Computed values

When the (10-10) surface of BaRh2In (P63/mmc) (4.0 Å film) is calculated with BEEF-vdW (remark: doubtful: it includes the strain energy of another functional's geometry), the surface energy is 1.00 J m⁻².

When a substitutional antimony impurity at the sulfur site (Sb<sub>S</sub>) in hexagonal SnSSe (P6<sub>3</sub>mc) (1 of 8 replaced) is calculated with r²SCAN+D3(BJ), the ΔE<sub>sub</sub> is 2.12 eV.

We ran DFT-HSE06 on trigonal Al<sub>3</sub>MoW<sub>2</sub>N<sub>6</sub> (P3m1) (remark: doubtful: the cell's symmetry or starting geometry may have kept it from a lower structure) and found that its D(E) averaged from about 0.4 eV below to about 0.4 eV above E<sub>F</sub> is 0.186 states/eV per atom, its spin polarization around the Fermi energy is -26.97 % and its maximum local spin moment is 0.384 μB.

When a 2D form of tetragonal UNI (P4/nmm) (2-layer-thick film) is calculated with r²SCAN+D3(BJ) (remark: doubtful), the D(E) averaged from about 0.2 eV below to about 0.2 eV above E<sub>F</sub> is 0.560 states/eV per atom and the spin polarization around the Fermi energy is 100 %.

When a 2D form of monoclinic Sn<sub>3</sub>NbS<sub>8</sub> (C2/m) (2-layer-thick film) is calculated with rVV10 (remark: doubtful: the cells may differ in a second way, such as a distortion that only some of them made, so their differences needn't come from the stated change), the cleavage energy E<sub>cl</sub> is 0.36 J m⁻².

When a substitutional tungsten impurity at the titanium site (W<sub>Ti</sub>) in tetragonal AuVTi<sub>2</sub> (P4<sub>2</sub>/mmc) (1 of 16 replaced) is calculated with r²SCAN+rVV10, the D(E) averaged from about 0.4 eV below to about 0.4 eV above E<sub>F</sub> is 0.988 states/eV per atom.

When monoclinic ZnPb<sub>3</sub>STe<sub>2</sub>Se (Pm) is calculated with DFT-PBEsol, the average distance between each Te atom and its closest neighbour is 2.738 angstrom and the average distance between each Se atom and its closest neighbour is 2.487 angstrom.

When the (1 0 0) facet of tetragonal PdLaMgSi<sub>2</sub> (I-4m2) (thickness t = 8.3 Å) is calculated with DFT-r2SCAN, the work function is 3.68 eV.